DFT results

When a surface Ga atom (bonded to 5 O, and to O of the adsorbate; 1.8 Å below the adsorbate-free surface's top heavy atom) beside intact adsorbed MeOH on (010)-oriented β-Ga2O3 with a hydroxylated surface (terminal OH: 5.8 × 10¹⁴ cm⁻², bridging OH: 5.8 × 10¹⁴ cm⁻²) (coverage 0.73 per nm²) is calculated with PBEsol ΔSCF on r2SCAN+rVV10 geometries (remark: its lab check passed, but had no case like this; its calibration, in a metal, may not carry over), the core-level Ga 2p3/2 binding energy (from the vacuum level of the adsorbate-free surface, calibrated to one measured line) is 1122.32 eV.